Computed values

formula  symmetry  observed  method  calculated band gap [eV]
C10H10B2N4  P21/m  -  HSE06  5.19
K2GePoO6  R3  -  HSE06  2.91
NiFeSe₄  P2₁/c, #14  -  HSE06  1.55
LiCu₃HfS₄  P4̄3m, #215  -  HSE06  3.16
Sr2InRhO6  P21/c  -  HSE06  1.47
cattiite (Mg₃(PO₄)₂·22H₂O)  -  -  HSE06  6.82
RbLuHgTe3  Cmcm  -  r²SCAN+rVV10  1.18
Mn₅Sb(PO₄)₆  P1, #1  -  r²SCAN+U  1.17
Fr3ThF7  Cm  -  r²SCAN  6.14
Ca₃CoScO₆  R3̄c, #167  -  HSE06  4.62
Ag₃SiS₄  Pmn2₁, #31  -  r²SCAN  0.00
Li₃CuAt₄  I4̄2m, #121  -  r²SCAN+rVV10  2.34
C₃₂H₁₈F₄  P1̄, #2  -  HSE06  2.58
LiTl₂PaTe₄  P2/m, #10  -  HSE06  0.94
LaNi5Si2  Immm  -  r²SCAN  0.00
Rb₃TcCl₇  Cm, #8  -  HSE06  3.18
Sr₈PtP₂  C2/m, #12  -  r²SCAN  0.00
Gd₂Te₄SO₁₄  P1̄, #2  -  HSE06  4.88
C10H13Cl3N4Ni  Cc  -  HSE06  3.10
K2Se  Pnma  -  r²SCAN+rVV10  2.54
Cr(BF4)F  C2/c  -  HSE06  4.15
corundum-type thallium(III) oxide  -  Tl2O3 (Ia-3): band gap = 1.4 eV (degenerate n-type)  HSE06  0.00
Li₈Mn₄O₁₁  P1, #1  -  r²SCAN+U  2.15
AgCuTiS₃  P2₁/m, #11  -  r²SCAN  0.35